Calculated properties

## hydroxylated monoclinic HfO2(-111), with 2.3 terminal OH and 2.3 bridging OH per nm², Hf atom (in C4H13HfN2O; bonded to O and 2 N, and to 2 O of the surface) of the adsorbed product of the step O-Hf(NMe2)3* + H2O → O-Hf(NMe2)2(OH)* + HNMe2 (earlier: Hf(NMe2)4 binds at O-H and loses NMe2 as HNMe2), coverage 0.76 per nm²
r2SCAN on r2SCAN+rVV10 geometries results
remark: the product may have lower forms
initial-state Bader charge of Hf (no core hole): 2.48 e
atoms-in-molecules (AIM) charge on Hf with the core vacancy present and its charge counted: 2.58 e
core-hole-induced increase in the adsorbate's Bader electron count (overestimates CT): 0.40

## α-cristobalite SiO2(101) with 4.9 single silanols per nm², Hf atom (in C6H20HfN3O3Zr; bonded to 3 O, and to 2 O of the surface) of the adsorbed product of the step Hf-O-H* + Zr(NMe2)4 → Hf-O-Zr(NMe2)3* + HNMe2 (earlier: HfCl4 binds at O-H and loses Cl as HCl, then H2O replaces the grafted group's Cl with OH, releasing HCl (three times)), coverage 0.61 per nm²
r2SCAN on r2SCAN+rVV10 geometries results
remark: the product may have lower forms; less sure, as electrons probably drifted into a level that the hole pulls down
atoms-in-molecules (AIM) charge on Hf with the core vacancy present and its charge counted: 2.76 e
core-hole-induced increase in the adsorbate's Bader electron count (overestimates CT): 0.29

## HfZrO<sub>4</sub> (Pc, no. 7), pair made of an interstitial H atom and an interstitial H atom, polar orthorhombic phase, Hf and Zr in alternate (001) planes, charge 0, atom: Hf with 7 O at 2.08 to 2.26 Å and 1 H at 2.43 Å, 2.4 Å from the defect
r2SCAN results
ground-state partial charge on hafnium from Bader analysis: 2.65 e
change in Hf Bader charge relative to the perfect crystal: -0.01 e

## amorphous Si<sub>3</sub>N<sub>4</sub> (NH<sub>2</sub>: 4.3 nm⁻², NH: 4.3 nm⁻²), Hf atom (bonded to 4 Cl, and to 2 N of the surface) of intact adsorbed HfCl4, 0.86 nm⁻² coverage
r2SCAN on r2SCAN+rVV10 geometries results
remark: one small patch, and a learned potential made the glass; the surface is metastable, as it has a lower form
initial-state Bader charge of Hf (no core hole): 2.43 e